First-principles data

At the HSEsol level, Ni incorporated on the Y sublattice in cubic yttrium sesquioxide (ground-state configuration in each charge state) (remark: not checked against measurements) shows a (0/−1) charge transition level above the VBM of 1.58 eV, a ∂(ε(0/-1) − E_VBM)/∂P of 40 meV/GPa and a rate of change with pressure of EC − ET for the (0/-1) level of -13 meV/GPa.
At the r²SCAN+rVV10 level, a freestanding (100)-oriented ZrO2 thin film 6 cation layers thick, cut from the ferroelectric orthorhombic Pca2_1 phase (bulk P along [001], H2O surface density of 1 per 26 Å² on each of the two faces) (remark: not checked against measurements) shows an interlayer separation Δz between cation planes 1 and 2 (plane 1 at the surface, two-face average) of 2.639 angstrom, an interlayer separation Δz between cation planes 2 and 3 (plane 1 at the surface, two-face average) of 2.646 angstrom and an interlayer separation Δz between cation planes 3 and 4 (plane 1 at the surface, two-face average) of 2.643 angstrom.
According to rev-vdW-DF2, pyrrole adsorbed on bare cubic TaN(100), distorted (0.65 intact molecules per nm²) (remark: the same calculation in r2SCAN+rVV10 missed its lab check; the thin slab distorts; the surface is metastable, as it has a lower form) has an adsorbate binding energy Eb (more negative = stronger binding) of -1.75 eV.
At the r²SCAN+rVV10 level, the reaction nPrCOOH → C4H7O2* + H* (by O-H scission, opening one of the surface's Si-O bonds; nPrCOOH = butanoic acid) on SiOCH model surface of methylated a-SiO2 (2.8 Si-CH3/nm², 1.4 OH/nm²) (1.45 nm² periodic slab model) (remark: this method missed its lab check on barriers; one patch of a glass that a learned potential made; the slab may have a lower form) shows a transition-state energy relative to the adsorbed state of 1.67 eV and an ETS relative to the separated reactants of 0.71 eV.
According to r²SCAN+rVV10, the reaction HfCl4 → HfCl3* + Cl* at a full inhibitor layer of butylphosphonic acid (bound by BuPO3H2 → PC4H10O3* + ½ H2; 5.4 per nm²) on bare (111) face of copper (1.48 nm² periodic slab model) (remark: not checked against measurements; the inhibitors move aside, over an unknown barrier; the top may be a constrained point on the way into the layer) has an ETS relative to the separated reactants of 2.53 eV and a shift of the transition-state energy by the inhibitor, inhibited less uninhibited surface, each at its best site of 3.64 eV.
According to ωB97M-V/SMD//B3LYP-D4 with no outer waters, the complexation of aqueous TaO(OH)3(H2O)2 by C3H4O4 to form Ta(C3H2O4)(OH)3(H2O) plus 2 H2O (ligand, in any protonation state: malonate) (remark: not checked against measurements, and ωB97M-V/SMD's mean absolute error on binding constants is 8.1 log units) has a base-10 logarithm of the equilibrium constant at 25 °C of 8.9 and a ΔG° of reaction at 25 °C of -50.7 kJ/mol.
According to HSE06-D3//r²SCAN+rVV10, AlMe2Cl on clean MgO(100) (0.71 intact molecules per nm²) (remark: not checked against measurements) has an adsorption energy relative to ½ [AlMe2Cl]2 of -1.90 eV.
According to LAK on r²SCAN geometries, a Ga atom (bonded to 4 O; 3.66 Å from the defect) at interstitial H (charge -1; as H on metal; nearest metals Zn at 1.7 Å, Ga at 1.7 Å, Zn at 2.3 Å, Zn at 2.7 Å and Ga at 3.1 Å) in non-crystalline In–Ga–Zn oxide with [In]:[Ga]:[Zn] = 4:1:1 (remark: such values missed their lab check; a learned potential made the glass; usually not the lowest form at this charge) has a ⁷¹Ga NMR quadrupolar coupling parameter C_Q of -25.0 MHz.